First-principles data

B2GP-PLYP-D3(BJ)//ωB97X-D3(BJ) predicts that the gas-phase ion-pair formation e⁻ + Ti(NMe2)(OH) → Ti(NMe2)⁺ + OH⁻ + e⁻ (remark: not checked against measurements; an electronic state is unsure) has a thermodynamic threshold energy at 0 K of 9.46 eV.

ωB97X-D3(BJ) predicts that gaseous P(OEt)2⁻ (singlet, anion of: diethoxophosphorus) has a P Hirshfeld charge of -0.31 e, a least positive Hirshfeld charge on one ethoxo ligand of -0.36 e and a most positive Hirshfeld charge on one ethoxo ligand of -0.33 e.

ωB97M-V//r²SCAN+rVV10 gives the etch step CF3I(g) → CF3 (on 1 Hf and 1 O) + I (on 1 Hf) (CF3I breaking its C-I bond) on amorphous HfO2 with an unpassivated surface (1.19 nm^2 surface supercell) (remark: not checked against measurements; one patch of a glass that a learned potential made) an E_a from the adsorbed state of 2.10 eV, an energy of the transition state relative to the isolated reactants of 1.18 eV and an activation energy of the reverse reaction of 3.47 eV.

r²SCAN+rVV10//rev-vdW-DF2 gives the reaction TaF5(g) + 4/3 (CH3)2NNH2(g) → TaN(s) + 5/3 HCN(g) + CH4(g) + 5 HF(g) (remark: this method missed its lab check, putting depositions too far uphill) a ΔE_el for the reaction of 4.75 eV, a free energy of reaction, ΔG_r, at 200 °C and a partial pressure of 1 bar for each gas of 0.86 eV, a free energy of reaction, ΔG_r, at 300 °C and a partial pressure of 1 bar for each gas of 0.14 eV and a free energy of reaction, ΔG_r, at 400 °C and a partial pressure of 1 bar for each gas of -0.59 eV.